crystal; symmetry; system; theory; largest lasting moment of a d shell in the paramagnet [μB]; largest instantaneous moment of a d shell [μB]
VTe4; -; Sn substituting for vanadium (Sn_V) in a sheet, 1 in 4; PBEsol+DMFT; 1.890; 2.507
Zr2Ag3; I4/mmm; Nb substituting for Zr, 1 in 10; PBEsol+DMFT; 0.127; 1.789
Fe2CoGaC; P2/m; -; PBEsol+DMFT; 0.961; 1.956
MnPSe4; C2/m; sheet, 2 layers; PBEsol+DMFT; 2.656; 3.005
LaVO4; P21/c; H substituting for O (site 1 of 4), 1 in 16; PBEsol+DMFT; 0.983; 1.646
V6WGe; Pm-3; -; PBEsol+DMFT; 0.161; 1.872
MoZnInF6; P312; neutral Zn self-interstitial (Zn_i), 27-atom cell; PBEsol+DMFT; 2.874; 2.968
Gd6FeBi2; P-62m; Sn substituting for Bi (SnBi), 1 in 6; PBEsol+DMFT; 0.575; 1.968